Computed values

- Cs2NiO2 (I4/mmm), gap: HSE06, wavelength: 589, thickness: 500: an independent-particle absorption spectrum (r²SCAN+U, shifted to HSE06's gap) theoretical energy of the absorption threshold above the fundamental gap 0.03 eV, optical constant n at 589 nm 1.80, 589 nm birefringence 0.269
- PtSnO₄ (platinum tin oxide) (I4₁md): r2SCAN compression modulus 228 GPa
- Ca₁₆Cr₁₅NbO₄₈ (calcium chromium niobium oxide) (P1̄): r²SCAN+U cell volume per atom 11 Å^3/atom
- TiGeSi(111̄) slab (C2/c): r2SCAN surface energy per unit area 1.3 J/m²
- Sr₃V₅O₁₂ (strontium vanadium oxide) (Ia3̄d): r²SCAN+U (on a learned potential's structures, which DFT didn't relax again where its forces were small, with any size correction from that potential's own relaxations) copper interstitial migration energy along the most favorable pathway 0.69 eV
- Hf₂InN (hafnium indium nitride) (P6₃/mmc), dilute limit of H doping: r2SCAN enthalpy of solution of H substituting for N -0.15 eV, E_sol(H_N) at the solubility limit 0.57 eV, change in supercell volume on replacing one nitrogen atom with hydrogen 3.2 Å3
- Hg₂Tl₇ intermetallic (P3̄m1): r²SCAN+rVV10 compression modulus 36 GPa
- CoMn₂O₄ (cobalt manganese oxide) (I4₁/amd), start: r²SCAN: DFT (r²SCAN) starting DFT (r2SCAN) gap for G0W0 0.92 eV
- Sr₂La₂O₅ (strontium lanthanum oxide) (Cmcm): r2SCAN static dielectric constant 22
- epsilon-CoSi: r2SCAN cell volume per atom 10 Å^3/atom
- LiGeSbSe₃ (P2₁/c): r²SCAN+rVV10 minimum CB to CB+1 separation ΔE_min around the CBM 0.23 eV, effective electron mass mn* in the direction of lowest mass 0.21 m0, electron effective mass in the heaviest direction 0.84 m0, energy separation between the CBM and the opposite-spin conduction band edge 0.00 eV, interband spacing to the next-higher band at the electron band edge 0.42 eV, minimum VB1–VB2 splitting over states near the VBM 0.06 eV
- Ag8Hg3FeGe4O16 (Imm2): r2SCAN (remark: the magnetic order is undecided) max. atomic moment 3.55 μ_B, net magnetization 0.11 T, magnitude of the spin polarization at the Fermi level 76 %, energy advantage of parallel spin alignment over the best alternative arrangement -6 meV per magnetic atom
- MgTaRu₂ intermetallic (Fm3̄m), compare: structure: RPBE bandgap computed using the RPBE functional 0.00 eV
- AlVO₄ (aluminum vanadium oxide) (C2/m), element: O: r²SCAN+U surface V_O formation energy 3.14 eV
- NiPdSi (nickel palladium silicide) (P6̄2m), (112̄1) facet: r2SCAN (remark: on the NiSi side of (11−21), C nearest to Ni, O to Si, at a higher saddle than the lowest, with the bond at 1.22 Å) transition-state (TS) energy for CO₂ splitting at the r2SCAN level 0.35 eV
- HoPtSn intermetallic (P6̄2m): r2SCAN (remark: 4f moments left out) magnetization M 0.0 μ_B/atom